DFT results

CHGNet 0.3.0 (machine-learned potential) gives Bi2FeAlO6 [P4/mmm] a lowest optical phonon at the zone centre (negative if imaginary) of -225.5 cm⁻¹.

DFT-LDA gives SnTiS$_{4}$ [P$\bar{3}$m1] a lowest optical phonon at the zone centre (negative if imaginary) of 33.85 cm⁻¹.

PET-OMat-S (machine-learned potential) predicts that BaCsBr$_{3}$ [Pnma] has a lowest optical phonon at the zone centre (negative if imaginary) of 11.81 cm⁻¹.

DFT (r2SCAN) predicts that a two-dimensional crystal of MoTe$_{2}$ (isotropic in-plane strain of +0.5%) has a lowest optical phonon at the zone centre (negative if imaginary) of 117.0 cm⁻¹.

CHGNet 0.3.0 (machine-learned potential) predicts that HgZnSSe [R3m] has a lowest optical phonon at the zone centre (negative if imaginary) of 33.16 cm⁻¹.

SCAN predicts that GaAs ((001) plane strained biaxially by +3%) has a lowest optical phonon at the zone centre (negative if imaginary) of 256.9 cm⁻¹.

DFT (PBE) predicts that Ti2Nb3N5 [R-3m] has a lowest optical phonon at the zone centre (negative if imaginary) of 112.6 cm⁻¹.

PET-MAD-S 1.6 (machine-learned potential) predicts that KNbO3 [Pm-3m] (+2.4% uniaxial strain along [111], other dimensions held) has a lowest optical phonon at the zone centre (negative if imaginary) of -244.0 cm⁻¹.

DFT (PBE) predicts that a two-dimensional crystal of TaHfSe$_{4}$ (isotropic in-plane strain of -1.5%) has a lowest optical phonon at the zone centre (negative if imaginary) of 66.22 cm⁻¹.

MACE-MPA-0 (machine-learned potential) gives gamma-MoC [P-6m2] (-0.5% uniaxial strain along [0001]) a lowest optical phonon at the zone centre (negative if imaginary) of 442.4 cm⁻¹.

MACE-MPA-0 (machine-learned potential) predicts that Ag$_{3}$LaSi$_{2}$ [P6/mmm] has a lowest optical phonon at the zone centre (negative if imaginary) of 51.28 cm⁻¹.

DFT (PBE) gives rutile TiO$_{2}$ [P4$_{2}$/mnm] (uniaxial strain ∥ [001]: -2.4%, transverse dimensions constant) a lowest optical phonon at the zone centre (negative if imaginary) of 94.95 cm⁻¹, a mean electronic relative permittivity of 7.773 and a long-wavelength refractive index (mean over directions) of 2.788. When unstrained TiO2 (rutile, P42/mnm) is measured, the electronic permittivity is 7.37 (weighted mean over directions) and the refractive index is 2.616 (at 589 nm, lower of two principal indices).

PET-OMat-S (machine-learned potential) predicts that ScBaSiH [P$\bar{6}$m2] has a lowest optical phonon at the zone centre (negative if imaginary) of 97.06 cm⁻¹.

PET-OMat-S (machine-learned potential) predicts that B3 ZnO ((111) plane strained biaxially by -1%) has a lowest optical phonon at the zone centre (negative if imaginary) of 369.6 cm⁻¹.

PET-OMAD-S (machine-learned potential) gives Hg$_{3}$CdSTe$_{3}$ [Pmm2] ([100] axis strained uniaxially by +1.5%) a lowest optical phonon at the zone centre (negative if imaginary) of 17.69 cm⁻¹.

DFT-LDA predicts that Sn4S3Se5 [P3m1] has a lowest optical phonon at the zone centre (negative if imaginary) of -38.80 cm⁻¹.